[transition-state theory on RPBE//r2SCAN+rVV10] (10-10) surface of β-Si3N4 terminated by NH2 (4.5 nm⁻²) and NH (4.5 nm⁻²), etch step (*N)2SiF2 + HF(g) + H2O(g) → (*N)SiF3 + *NH + H2O(g) (HF breaking the Si-N back bond, with H2O as the proton's relay; once the site has reacted with 1 HF), simulation box with 1.32 nm² in-plane area (remark: r2SCAN+rVV10 missed its lab check on barriers; a lower path may exist): log10 of the forward rate constant (s⁻¹) at 25 °C, starting from the adsorbed reactant = -23.4, log10 of the forward rate constant (s⁻¹) at 250 °C, starting from the adsorbed reactant = -7.8, log10 of the forward rate constant (s⁻¹) at 600 °C, starting from the adsorbed reactant = 0.4
[transition-state theory on r2SCAN+rVV10] germanium (100)-(2×1) surface whose dimers each carry one OH and one H, with OH always on the same side of the row, etch step (*Ge)2(*GeH)Ge(OH) + HCl(g) → (*Ge)(*GeH)GeCl(OH) + *GeH (HCl breaking the Ge-Ge back bond), at the Ge that loses its 2.45 Å bond, starting from O at 1.80 Å and Ge at 2.44, 2.45, 2.52 Å, 1.28 nm² surface cell (remark: this method missed its lab check on barriers; a higher saddle may lie on the way; a lower path may exist; a proton is already shared or passed in the adsorbed state; the saddle covers only a later part of the step): log10 of the forward rate constant (s⁻¹) at 25 °C, starting from the adsorbed reactant = -20.4, log10 of the forward rate constant (s⁻¹) at 250 °C, starting from the adsorbed reactant = -5.7, log10 of the forward rate constant (s⁻¹) at 600 °C, starting from the adsorbed reactant = 2.2
[transition-state theory on HSE06-D3(BJ)//r2SCAN+rVV10] OH-terminated α-cristobalite SiO2(101) with 4.9 OH nm⁻² as single silanols, reaction O-H* + SiCl4 + MeNH2 → O-SiCl3* + MeNH2·HCl (first ligand exchange), simulation box cross-sectional area: 1.63 nm2 (remark: r2SCAN+rVV10 missed its lab check on barriers): log_10 k(100 °C) for barrier crossing by the adsorbed reactant (k in s⁻¹) = 5.2, log_10 k(200 °C) for barrier crossing by the adsorbed reactant (k in s⁻¹) = 6.5, log_10 k(300 °C) for barrier crossing by the adsorbed reactant (k in s⁻¹) = 7.3, log_10 k(400 °C) for barrier crossing by the adsorbed reactant (k in s⁻¹) = 7.8
[transition-state theory on RPBE//r2SCAN+rVV10] silicon (100)-(2×1) surface whose dimers each carry one NH2 and one H, with NH2 always on the same side of the row, etch step (*Si)2(*SiH)Si(NH2) + HF(g) + H2O(g) → (*Si)2SiF(NH2) + *SiH2 + H2O(g) (HF breaking the Si-Si dimer bond, with H2O as the proton's relay), simulation box with 1.18 nm² in-plane area (remark: r2SCAN+rVV10 missed its lab check on barriers): log10 of the forward rate constant (s⁻¹) at 25 °C, starting from the adsorbed reactant = -21.0, log10 of the forward rate constant (s⁻¹) at 250 °C, starting from the adsorbed reactant = -6.4, log10 of the forward rate constant (s⁻¹) at 600 °C, starting from the adsorbed reactant = 1.4
[transition-state theory on r2SCAN+rVV10] hydroxylated hexagonal La2O3(0001) at a coverage of 10.0 OH per nm², reaction O-H* + Ti(NMe2)4 → O-Ti(NMe2)3* + HNMe2 (first ligand exchange), slab model with a 1.20 nm² lateral cell (remark: this method missed its lab check on barriers): base-10 logarithm of the rate constant (s⁻¹) at 100 °C, with the adsorbed state as the initial state = 10.9, base-10 logarithm of the rate constant (s⁻¹) at 200 °C, with the adsorbed state as the initial state = 11.4, base-10 logarithm of the rate constant (s⁻¹) at 300 °C, with the adsorbed state as the initial state = 11.7, base-10 logarithm of the rate constant (s⁻¹) at 400 °C, with the adsorbed state as the initial state = 12.0
[transition-state theory on r2SCAN+rVV10] bare (10-10)-oriented wurtzite ZnO substrate, reaction MeOH → OMe* + H* (dissociative adsorption), slab model with a 1.34 nm² lateral cell (remark: this method missed its lab check on barriers): base-10 logarithm of the rate constant (s⁻¹) at 100 °C, with the adsorbed state as the initial state = 6.1, base-10 logarithm of the rate constant (s⁻¹) at 200 °C, with the adsorbed state as the initial state = 7.6, base-10 logarithm of the rate constant (s⁻¹) at 300 °C, with the adsorbed state as the initial state = 8.6, base-10 logarithm of the rate constant (s⁻¹) at 400 °C, with the adsorbed state as the initial state = 9.3
[transition-state theory on RPBE//r2SCAN+rVV10] (110)-oriented GaP surface, otherwise free of adsorbates, reaction CH3* + H* → CH4(g) (recombinative desorption) at two bonded surface atoms (Ga-CH3 and P-H), simulation box cross-sectional area: 1.25 nm2 (remark: r2SCAN+rVV10 missed its lab check on barriers; a higher saddle may lie on the way): log₁₀ k at 400 °C (barrier crossing, k in s⁻¹) = 0.0, log₁₀ k at 550 °C (barrier crossing, k in s⁻¹) = 2.3, log₁₀ k at 700 °C (barrier crossing, k in s⁻¹) = 3.9
[transition-state theory on HSE06-D3(BJ)//r2SCAN+rVV10] (10-10)-oriented AlN surface, otherwise free of adsorbates, reaction B(C2H5)3(g) + NH2* → NH(B(C2H5)2)* + C2H6(g) (exchange with a surface group; the two bonds swap partners) at a surface Al atom, H adsorbed on a neighboring N atom, simulation cell of 1.23 nm² (remark: not checked against measurements): log_10 k(1100 °C) for barrier crossing by the adsorbed reactant (k in s⁻¹) = 6.9, log_10 k(1350 °C) for barrier crossing by the adsorbed reactant (k in s⁻¹) = 8.0, log_10 k(1600 °C) for barrier crossing by the adsorbed reactant (k in s⁻¹) = 8.8
[transition-state theory on r2SCAN+rVV10] GaAs(100)-(2×2), ending in As dimers with one H each, etch step *Ga + *AsH + HF(g) + HF(g) → *Ga-F + *AsH-H + HF(g) (HF splitting its H-F bond over Ga and AsH, with a second HF as the proton's relay), 1.28 nm² cell (remark: not checked against measurements): base-10 logarithm of the forward rate constant in s⁻¹ at 25 °C, with the adsorbed state as the initial state = -3.4, base-10 logarithm of the forward rate constant in s⁻¹ at 250 °C, with the adsorbed state as the initial state = 3.2, base-10 logarithm of the forward rate constant in s⁻¹ at 600 °C, with the adsorbed state as the initial state = 6.8
[transition-state theory on RPBE//r2SCAN+rVV10] Re(0001) with 5.7 Cl/nm² on the terrace, etch step *ReO3 + *Cl → ReO3Cl(g) (the Re is an adatom, and takes Cl from the terrace), periodic surface cell, 1.05 nm² in area (remark: not checked against measurements; a higher saddle may lie on the way; the products lie above the transition state): log10 k for crossing the barrier at 25 °C (k in s⁻¹) = -10.1, log10 k for crossing the barrier at 250 °C (k in s⁻¹) = -0.5, log10 k for crossing the barrier at 600 °C (k in s⁻¹) = 4.6
[transition-state theory on HSE06-D3(BJ)//r2SCAN+rVV10] Si0.5Ge0.5(100) surface with OH on the Si atom and H on the Ge atom of every dimer, on alternating sides of the dimer row, etch step (*GeH)(*Si)2Si(OH) + H2O(g) + H2O(g) → (*Si)2Si(OH)2 + *GeH2 + H2O(g) (H2O breaking the Si-Ge dimer bond, with a second H2O as the proton's relay), reacting Si initially bonded to O (1.66 Å), Si (2.35 Å), Si (2.36 Å) and Ge (2.47 Å), breaking the 2.47 Å bond, cell area 1.22 nm² (remark: r2SCAN+rVV10 missed its lab check on barriers; one random arrangement of the alloy): log10 of the forward rate constant (s⁻¹) at 25 °C, starting from the adsorbed reactant = -8.0, log10 of the forward rate constant (s⁻¹) at 250 °C, starting from the adsorbed reactant = 0.1, log10 of the forward rate constant (s⁻¹) at 600 °C, starting from the adsorbed reactant = 4.3
[transition-state theory on rev-vdW-DF2//r2SCAN+rVV10] Al(111) surface, no adsorbates or surface termination groups, reaction Br* + H* → HBr (ligand's removal by adsorbed hydrogen; following HBr → Br* + H*), slab model with a 1.10 nm² lateral cell (remark: not checked against measurements; the products lie above the transition state): log10 k (s⁻¹) for barrier crossing from the initial state of the path, 100 °C = -0.2, log10 k (s⁻¹) for barrier crossing from the initial state of the path, 200 °C = 2.7, log10 k (s⁻¹) for barrier crossing from the initial state of the path, 300 °C = 4.6, log10 k (s⁻¹) for barrier crossing from the initial state of the path, 400 °C = 6.0
[transition-state theory on rev-vdW-DF2//r2SCAN+rVV10] hydroxylated anatase TiO2(001), with 4.7 terminal OH per nm², reaction O-H* + MgCp2 → O-Mg(C5H5)* + CpH (first ligand exchange), 1.28 nm² cell (remark: r2SCAN+rVV10 missed its lab check on barriers; a structure isn't fully relaxed; charge probably enters the slab's conduction band, so it's sensitive to the k-mesh and method): base-10 logarithm of the rate constant (s⁻¹) at 100 °C, with the adsorbed state as the initial state = 9.5, base-10 logarithm of the rate constant (s⁻¹) at 200 °C, with the adsorbed state as the initial state = 10.3, base-10 logarithm of the rate constant (s⁻¹) at 300 °C, with the adsorbed state as the initial state = 10.8, base-10 logarithm of the rate constant (s⁻¹) at 400 °C, with the adsorbed state as the initial state = 11.2
[transition-state theory on rev-vdW-DF2//r2SCAN+rVV10] otherwise clean (110)-oriented InAs surface, reaction CH3* + H* → CH4(g) (recombinative desorption) at two top atoms that face each other across a trough (In-CH3 and As-H), slab model with a 1.57 nm² lateral cell (remark: r2SCAN+rVV10 missed its lab check on barriers): log10 k (k in s⁻¹) at 400 °C = 5.8, log10 k (k in s⁻¹) at 550 °C = 7.0, log10 k (k in s⁻¹) at 700 °C = 7.7
[transition-state theory on rev-vdW-DF2//r2SCAN+rVV10] Pd(111) with 1.0 Br/nm² on the terrace, etch step *PdBr + *Br → PdBr2(g) (the Pd is an adatom, and takes Br from the terrace), periodic surface cell, 1.05 nm² in area (remark: not checked against measurements; a higher saddle may lie on the way; another form of the site takes a further ligand with no barrier; its electronic state is in doubt; the products lie above the transition state; the saddle may be that of another motion): log10 k for crossing the barrier at 25 °C (k in s⁻¹) = 10.9, log10 k for crossing the barrier at 250 °C (k in s⁻¹) = 11.5, log10 k for crossing the barrier at 600 °C (k in s⁻¹) = 11.9
[transition-state theory on r2SCAN+rVV10] amorphous InGaZnO4 surface bearing 6.9 OH groups per nm², reaction O-Zr(C5H5)(NMe2)2* + H2O → O-Zr(C5H5)(NMe2)(OH)* + HNMe2 (co-reactant's ligand exchange; following O-H* + ZrCp(NMe2)3 → O-Zr(C5H5)(NMe2)2* + HNMe2; the grafted Zr is bonded to two O of the surface), slab model with a 1.16 nm² lateral cell (remark: this method missed its lab check on barriers; a higher saddle may lie on the way; a lower path may exist; one patch of a glass that a learned potential made; the products lie above the transition state; the saddle may be that of another motion): base-10 logarithm of the rate constant (s⁻¹) at 400 °C, with the adsorbed state as the initial state = 7.3
[transition-state theory on rev-vdW-DF2//r2SCAN+rVV10] hydroxylated MgO(111), with 13.1 bridging OH per nm², reaction O-H* + TiCl4 → O-TiCl3* + HCl (first ligand exchange), 0.91 nm² cell (remark: r2SCAN+rVV10 missed its lab check on barriers; a lower path may exist; the path was followed in a higher electronic state; the saddle may be that of another motion): log k (base 10, s⁻¹) relative to an intermediate as the starting state, T = 400 °C = 9.9
[transition-state theory on RPBE//r2SCAN+rVV10] hydroxylated α-Al2O3(0001), with 15.3 bridging OH per nm², reaction O-H* + (O)2GaEt* → (O)3Ga* + C2H6 (later ligand exchange; following O-H* + GaEt3 → O-GaEt2* + C2H6 and then O-H* + O-GaEt2* → (O)2GaEt* + C2H6; the grafted Ga is bonded to two O and one OH of the surface), 1.37 nm² cell (remark: r2SCAN+rVV10 missed its lab check on barriers): log₁₀ k at 100 °C (barrier crossing, k in s⁻¹) = -7.9, log₁₀ k at 200 °C (barrier crossing, k in s⁻¹) = -3.5, log₁₀ k at 300 °C (barrier crossing, k in s⁻¹) = -0.7, log₁₀ k at 400 °C (barrier crossing, k in s⁻¹) = 1.4
[transition-state theory on ωB97M-V//r2SCAN+rVV10] F-terminated bixbyite In2O3(111) (3.4 F nm⁻²), ligand transfer F* + HI → I* + HF, which hands I to a top In atom (originally bonded to 3 O and 3 F), periodic surface cell, 1.78 nm² in area (remark: r2SCAN+rVV10 missed its lab check on barriers; the reagent may bind far more strongly at the surface's O): base-10 logarithm of the forward rate constant in s⁻¹ at 150 °C, with the adsorbed state as the initial state = 4.1, base-10 logarithm of the forward rate constant in s⁻¹ at 250 °C, with the adsorbed state as the initial state = 5.6, base-10 logarithm of the forward rate constant in s⁻¹ at 350 °C, with the adsorbed state as the initial state = 6.6
[transition-state theory on RPBE//r2SCAN+rVV10] hydroxylated rutile SnO2(110) with 4.7 terminal OH and 4.7 bridging OH per nm², reaction O-ZnMe* + H2O → O-Zn(OH)* + CH4 (co-reactant's ligand exchange; following O-H* + ZnMe2 → O-ZnMe* + CH4; the grafted Zn is bonded to one O and one OH of the surface), slab model with a 1.29 nm² lateral cell (remark: r2SCAN+rVV10 missed its lab check on barriers; sensitive to the slab's thickness): base-10 logarithm of the rate constant (s⁻¹) at 300 °C, with the adsorbed state as the initial state = 2.8
[transition-state theory on HSE06-D3(BJ)//r2SCAN+rVV10] 4H-SiC(000-1) surface with each topmost C atom terminated by one H atom, etch step (*Si)CH3 + *Si-H → *Si-*Si + CH4(g) (CH4 leaving, with a neighbour's H; once the site has reacted with 2 H2), simulation box with 0.98 nm² in-plane area (remark: r2SCAN+rVV10 missed its lab check on barriers; on the hexagonally stacked one of this polytype's two terraces): log₁₀ k at 25 °C (barrier crossing, k in s⁻¹) = -9.4, log₁₀ k at 250 °C (barrier crossing, k in s⁻¹) = 0.7, log₁₀ k at 600 °C (barrier crossing, k in s⁻¹) = 6.1
[transition-state theory on r2SCAN+rVV10] bare GaN(10-10) surface, reaction AsH3(g) → AsH2* + H* (dissociative adsorption; AsH2 goes to the Ga atom and H to the N atom) at two top atoms that face each other across a trough (bare Ga and bare N), slab model with a 1.32 nm² lateral cell (remark: this method missed its lab check on barriers): base-10 logarithm of the rate constant (s⁻¹) at 700 °C, with the adsorbed state as the initial state = 11.9, base-10 logarithm of the rate constant (s⁻¹) at 900 °C, with the adsorbed state as the initial state = 12.1, base-10 logarithm of the rate constant (s⁻¹) at 1100 °C, with the adsorbed state as the initial state = 12.2
[transition-state theory on rev-vdW-DF2//r2SCAN+rVV10] otherwise clean (110)-oriented InP surface, reaction CH3* + H* → CH4(g) (recombinative desorption) at two top atoms that face each other across a trough (In-CH3 and P-H), slab model with a 1.47 nm² lateral cell (remark: r2SCAN+rVV10 missed its lab check on barriers): log10 k (k in s⁻¹) at 400 °C = 5.0, log10 k (k in s⁻¹) at 550 °C = 6.3, log10 k (k in s⁻¹) at 700 °C = 7.2
[transition-state theory on rev-vdW-DF2//r2SCAN+rVV10] otherwise clean GaSb(110), reaction AsH2C(CH3)3(g) + Cl* → AsHC(CH3)3* + HCl(g) (exchange with a surface group; the molecule's H atom bonds to the surface group's Cl atom, and the rest of the molecule stays on the surface) at a surface Ga atom, a neighbouring Sb bears H, 1.58 nm² cell (remark: not checked against measurements; the products lie above the transition state): base-10 logarithm of the rate constant (s⁻¹) at 400 °C, with the adsorbed state as the initial state = 5.8, base-10 logarithm of the rate constant (s⁻¹) at 550 °C, with the adsorbed state as the initial state = 7.3, base-10 logarithm of the rate constant (s⁻¹) at 700 °C, with the adsorbed state as the initial state = 8.3
[transition-state theory on r2SCAN+rVV10] bare monoclinic-phase HfO2(-111), reaction NH3 → NH2* + H* (dissociative adsorption), simulation box cross-sectional area: 1.31 nm2 (remark: this method missed its lab check on barriers): log_10 k(100 °C) for barrier crossing by the adsorbed reactant (k in s⁻¹) = 4.9, log_10 k(200 °C) for barrier crossing by the adsorbed reactant (k in s⁻¹) = 6.4, log_10 k(300 °C) for barrier crossing by the adsorbed reactant (k in s⁻¹) = 7.4, log_10 k(400 °C) for barrier crossing by the adsorbed reactant (k in s⁻¹) = 8.1
[transition-state theory on RPBE//r2SCAN+rVV10] β-Ga2O3(010), hydroxylated, terminal OH 5.8 nm⁻², bridging OH 5.8 nm⁻², reaction O-H* + O-GaCl2* → (O)2GaCl* + HCl (later ligand exchange; following O-H* + GaCl3 → O-GaCl2* + HCl; the grafted Ga is bonded to one O and two OH of the surface), slab model with a 1.37 nm² lateral cell (remark: r2SCAN+rVV10 missed its lab check on barriers; a lower path may exist; the saddle may be that of another motion): log10 k (k in s⁻¹) at 100 °C = -0.4, log10 k (k in s⁻¹) at 200 °C = 2.6, log10 k (k in s⁻¹) at 300 °C = 4.5, log10 k (k in s⁻¹) at 400 °C = 5.9